Computed values

We ran RPBE on the (001) surface of LuCo2Tl (Pmma) and found that its E<sub>ads</sub>(C) from RPBE is 3.20 eV, its adsorption energy of CH<sub>3</sub> calculated with the RPBE functional is 0.81 eV and its RPBE ΔΔE_ads (C − CH<sub>3</sub>) is 2.39 eV.
We ran r²SCAN on the (114) surface of Nd3Cu4Ge4 (Immm) and found that its E<sub>surf</sub> is 1.22 J m-2.
When the (111) facet of cubic ScPd<sub>3</sub>H (scandium palladium hydride) (Pm-3m) is calculated with r2SCAN+rVV10, the E<sub>surf</sub> is 1.43 J m-2.
We ran r²SCAN on T′-PdLa<sub>2</sub>O<sub>4</sub> (I4/mmm) and found that its formation enthalpy is -2.82 eV per atom.